DFT results

Crystal	Case	Theory	Remark	Result
monolayer WSe₂	one impact of a neutral 15 eV Ar atom, at normal incidence, trajectory 0.51 Å from the outermost Se and 1.48 Å from W lying 1.7 Å below the top, 0 K substrate, depths referenced to the uppermost host atom, positive downward, negative above it	r²SCAN molecular dynamics	one trajectory, not a mean	distance between the projectile and the closest atom at time 56.8 fs 2.63 Å; distance between the projectile and the closest atom at time 71.9 fs 2.73 Å; distance between the projectile and the closest atom at time 86.4 fs 3.06 Å; distance between the projectile and the closest atom at time 100.4 fs 3.50 Å; distance between the projectile and the closest atom at time 114.4 fs 3.97 Å
Si(111), with one H on each top Si atom, after 5.2 exchanges per nm² of H for Cl	one impact of a neutral 25 eV Ar atom, incident along the normal, aimed at a point 0.1 Å from the highest Si atom, on a line that passes 0.10 Å from H 1.5 Å above the top and 0.10 Å from Si at the top, slab at 0 K, depths below the host's highest atom, negative above it	r²SCAN molecular dynamics	one trajectory, not a mean	distance between the projectile and the closest atom at time 1.2 fs 2.96 Å; distance between the projectile and the closest atom at time 7.1 fs 2.32 Å; distance between the projectile and the closest atom at time 13 fs 1.75 Å; distance between the projectile and the closest atom at time 19 fs 1.34 Å; distance between the projectile and the closest atom at time 22.2 fs 1.26 Å; distance between the projectile and the closest atom at time 26.2 fs 1.90 Å
free-standing SLG	one impact of a neutral 50 eV Ar atom, incident angle 75° (0° = normal), undeflected path 1.77 Å from one C and 1.39 Å from a second, both in the top layer, sample at 0 K, depths referenced to the topmost host atom, negative outward	r²SCAN molecular dynamics	one trajectory, not a mean	distance between the projectile and the closest atom at time 0.8 fs 3.50 Å; distance between the projectile and the closest atom at time 5 fs 3.38 Å; distance between the projectile and the closest atom at time 9.2 fs 3.17 Å; distance between the projectile and the closest atom at time 13.4 fs 3.07 Å; distance between the projectile and the closest atom at time 17.6 fs 2.96 Å; distance between the projectile and the closest atom at time 21.8 fs 2.73 Å
single-silanol α-cristobalite SiO₂(101) (4.9 nm⁻²) dosed with 2.5 nm⁻² HCl	one impact of a neutral 50 eV Ar atom, incident along the normal, aimed at a point 0.1 Å from the highest Si atom, on a line that passes 1.16 Å from H 0.5 Å above the top and 0.81 Å from O 0.1 Å below the top, slab at 0 K, depths below the host's highest atom, negative above it	r²SCAN molecular dynamics	one trajectory, not a mean	distance between the projectile and the closest atom at time 22.9 fs 1.60 Å; distance between the projectile and the closest atom at time 28.7 fs 1.80 Å; distance between the projectile and the closest atom at time 75.3 fs 2.82 Å; distance between the projectile and the closest atom at time 126.3 fs 3.19 Å; distance between the projectile and the closest atom at time 180.5 fs 2.81 Å; distance between the projectile and the closest atom at time 254.9 fs 3.53 Å